{"compound": "the gas-phase dissociative electron attachment e⁻ + CF3CH2CHF2 → CHF2CHCF3⁻ + H", "system": "parent molecule: 1,1,1,3,3-pentafluoropropane", "method": "CCSD(T)//ωB97X-D3(BJ)", "remark": "not checked against measurements", "thermochemical onset at 0 K [eV]": 2.11}
{"compound": "glassy AlF₃", "system": "ligand transfer F* + AlCl(CH3)2 → CH3* + AlFCl(CH3), which hands CH3 to a top Al atom (originally bonded to 5 F), 1.39 nm² cell", "method": "r2SCAN+rVV10", "remark": "not checked against measurements; one site of one small amorphous model", "adsorption energy before reaction (negative if bound) [eV]": -2.12, "reaction energy at infinite separation of both reactants and products [eV]": -0.06, "energy change from the separated reactants to the products as adsorbed, desorption not included [eV]": -1.90, "reaction energy of the product desorption step [eV]": 1.84}